Calculated properties

orthorhombic KAgO$_{2}$ [Pmmm, No. 47], -1% (001) biaxial strain by AM05 -> electron effective mass 0.72 m_0
orthorhombic C$_{2}$N$_{2}$Te$_{3}$ [Pnma, No. 62] by r²SCAN+D3(BJ) -> mass per unit volume 4.037 g/cm^3, mean nearest-neighbor separation 1.643 Å, lattice parameter a 10.21 Å, unit-cell parameter b 14.66 Å, cell parameter along the c axis 4.778 Å, average distance from the Te site to its first coordination shell 2.394 Å
α-WCl$_{6}$, pressure: 1.5 GPa by rev-vdW-DF2 -> hole effective mass (harmonic mean over directions) 0.823 m_0
C3Te8 [P-1], at 1 GPa by HSE06+D3 -> V/N 28.1 Å³ per atom